Calculated properties

Q: What does GGA-PBEsol give for Mg₃NiPd₂Ga₃ (space group P6̄2m) (remark: doubtful: the cell and its end members may not have kept one structure)?
A: The energy of mixing ΔE_mix (reference states: MgPdGa and MgNiGa, both in space group P6̄2m) is -21.31 meV/atom.